Computed values

Crystal, Symmetry, Case, Functional, Remark, "B 1s XPS binding energy shift from the pristine host (initial-state approximation, one atom 1.5 Å away from the defect center) [eV]", "Average initial-state B 1s core-level shift (CLS, binding-energy scale) from pristine bulk for 2 atoms in the shell 2.2 Å from the defect center, lower in value of the shell's 2 environments [eV]", "Boron 1s initial-state chemical shift in binding energy, referenced to the perfect lattice and averaged over the 2 atoms in the higher-valued of 2 distinct sets lying 2.2 Å from the centre of the defect [eV]", "B 1s XPS binding energy shift from the pristine host (initial-state approximation, one atom 2.8 Å away from the defect center) [eV]", "B 1s core-electron binding energy shift ΔCEBE referenced to defect-free bulk (initial-state model, mean of 2 atoms at a distance of 2.9 Å from the defect centre) [eV]", "B 1s XPS binding energy shift from the pristine host (initial-state approximation, one atom 3.0 Å away from the defect center) [eV]"
BN, F-43m, "S on N's site next to S on N's site, charge 0", DFT (r2SCAN), "such values missed their lab check, which had only other elements", -1.85, 0.01, 0.29, 0.48, -0.09, -0.98